DFT results

r2SCAN-L run on HgZn2SeTe2 [C222] finished: N(E) within ~0.2 eV of E_F = 0.023 states/eV per atom
SevenNet-0 (machine-learned potential) run on MoCo5 [Cmmm] finished: Voigt–Reuss–Hill shear modulus = 64.31 GPa, Young's modulus E in the Hill approximation = 176.7 GPa, VRH Poisson's ratio = 0.374, longitudinal sound velocity v_l (polycrystalline) = 5.806 km s⁻¹, shear sound speed (polycrystalline) = 2.608 km s⁻¹, elastic Debye temperature θ_D = 388.8 K